- bare Si(100), with buckled dimers (p(2×2)), reaction GaMe3 → GaMe2* + Me* (dissociative adsorption), 1.18 nm² cell: rev-vdW-DF2//r2SCAN+rVV10 (remark: not checked against measurements) adsorption energy before reaction (negative if bound) -0.53 eV, reaction energy (from the separated reactants to the product) -2.72 eV
- low-cristobalite SiO2(101) with 4.9 single silanol groups per square nanometre, reaction O-SiH2I* + H2O → O-SiH2(OH)* + HI (co-reactant's ligand exchange; following O-H* + SiH2I2 → O-SiH2I* + HI; the grafted Si is bonded to one O of the surface), 1.63 nm² cell: HSE06-D3(BJ)//r2SCAN+rVV10 (remark: not checked against measurements) adsorption energy before reaction (negative if bound) -0.72 eV, reaction energy (from the separated reactants to the separated products) -0.31 eV, reaction energy (from the separated reactants to the adsorbed products, before desorption) -0.68 eV, desorption energy of the gaseous product 0.38 eV
- non-crystalline Al2O3 with 7.2 surface OH per nm², reaction O-H* + SiMe3(NMe2) → O-SiMe3* + HNMe2 (first ligand exchange), 1.11 nm² cell: HSE06-D3(BJ)//r2SCAN+rVV10 (remark: not checked against measurements; one patch of a glass that a learned potential made) adsorption energy before reaction (negative if bound) -1.14 eV, reaction energy (from the separated reactants to the separated products) -1.11 eV, reaction energy (from the separated reactants to the separated products, at the best site found) -1.18 eV, reaction energy (from the separated reactants to the adsorbed products, before desorption) -1.76 eV, desorption energy of the gaseous product 0.65 eV
- β-Si3N4(0001) with surface group densities of 6.0 nm⁻² for NH2 and 6.0 nm⁻² for NH, etch step (*N)2(*NH)SiF + H2O(g) → (*N)2SiF(OH)···*NH2 (H2O adding across the Si-N back bond (to *NH); biaxially strained by -4%), 1.38 nm² cell: HSE06-D3(BJ)//r2SCAN+rVV10 (remark: not checked against measurements) adsorption energy before reaction (negative if bound) -0.43 eV, reaction energy (from the separated reactants to the product) 0.77 eV
- Si0.5Ge0.5(100)-(2×1), with one F on each dimer atom, etch step F2(g) → F (on a further Si) + F (on its neighbour Ge and a further Si), with the surface's Ge-Si parted (the first reaction of F2 near the Ge-Ge back bond of (*Ge)GeF3; once the site has reacted with 2 F2), 1.22 nm² cell: r2SCAN+rVV10 (remark: not checked against measurements; one random arrangement of the alloy) adsorption energy before reaction (negative if bound) -0.21 eV, reaction energy (from the separated reactants to the product) -5.88 eV